DFT results

## monoclinic K5CaCu5O6 (C2/m), temperature: 300
Boltzmann equation in PET-MAD, on a structure that the potential relaxed and DFT didn't results
share of the lattice thermal conductivity that is tunnelling between modes at 300 K by the Boltzmann equation in a learned potential: 16.71 %
share of the heat-carrying phonons' scattering that is by four-phonon collisions at 300 K by the Boltzmann equation in a learned potential: 6.8 %
free path beyond which half of the heat is carried at 300 K by the Boltzmann equation in a learned potential: 20.5 nm
lattice thermal conductivity along a at 300 K by the Boltzmann equation in a learned potential: 1.49 W/(m K)
lattice thermal conductivity along b at 300 K by the Boltzmann equation in a learned potential: 1.82 W/(m K)
lattice thermal conductivity along c at 300 K by the Boltzmann equation in a learned potential: 2.15 W/(m K)

## cubic VRu3C (Pm-3m)
r²SCAN results
shear modulus: 165 GPa
Young's modulus: 413 GPa

## rhombohedral Nb8InSb(0001) surface (R-3m)
r²SCAN results
surface energy: 1.7 J/m²

## monoclinic RbBa3Ca12Nb16O48 (Pm)
r²SCAN results
density: 5.30 g/cm³
energy above competing phases: 65 meV/atom
cohesive energy: 6.42 eV/atom
states at Fermi level: 0.30 per eV per atom

## cubic AlN (F-43m), temperature: 300, grain: 20
HSE06 results
lattice thermal conductivity in its best direction at 300 K by the Boltzmann equation in HSE06: 313.58 W/(m K)
mean lattice thermal conductivity with one isotope of each element at 300 K by the Boltzmann equation in HSE06: 313.90 W/(m K)
share of the heat-carrying phonons' scattering that is by four-phonon collisions at 300 K by the Boltzmann equation in HSE06: 2.0 %
free path beyond which half of the heat is carried at 300 K by the Boltzmann equation in HSE06: 168.3 nm
lattice thermal conductivity along a at 300 K by the Boltzmann equation in HSE06: 313.58 W/(m K)
lattice thermal conductivity along b at 300 K by the Boltzmann equation in HSE06: 313.58 W/(m K)
measured: AlN (wurtzite, P63mc): thermal conductivity 2.85 W/(cm K), or 285 W/(m K) (300 K, highest measured value)

## triclinic Y3Cu8MgO16 (P1)
r2SCAN+U results
bulk modulus: 160 GPa

## Na5CuSb2 (R-3m)
r²SCAN results
bulk modulus: 24 GPa

## NaCaPbInSe4 (C2/c)
r²SCAN results
magnetic moment: 0.0 μB per atom

## cubic ordered CsHg0.5Cd0.5F3 (Fm-3m)
r²SCAN results
bulk modulus: 63 GPa

## Re2SiO6 (P-31m)
HSE06 results
calculated least direct gap: 1.05 eV

## trigonal Mo2AlSi3 (P3112)
r²SCAN results
shear modulus: 157 GPa
Young's modulus: 375 GPa

## tetragonal Cu13Cd2Sn3 (I-4m2)
r²SCAN results
magnetic moment: 0.0 μB per atom

## tetragonal ordered BeGe0.5Si0.5N2 (I-4)
r²SCAN results
density: 4.15 g/cm³
energy above competing phases: 7 meV/atom
cohesive energy: 5.49 eV/atom

## LaHg2 (P6/mmm)
r²SCAN results
shear modulus: 24 GPa
Young's modulus: 64 GPa

## Ac2Ag3Al5 (P4mm)
PBEsol results
bulk modulus: 80 GPa

## CuBe6AlSe8 (P-42m)
HSE06 results
magnetic moment: 0.0 μB per atom